| formula | space group | functional | remark | TiNi–NbNi mixing energy (P4/nmm endmembers as reference) [meV/atom] |
|---|---|---|---|---|
| Ni2NbTi | Imma | TM | doubtful: it includes the strain energy of another functional's geometry | -40.52 |